At the DFT (LDA) level, Rb2ZrClI5 (space group I4mm, tetragonal) shows an average volume per atom of 37.1 Å^3/atom.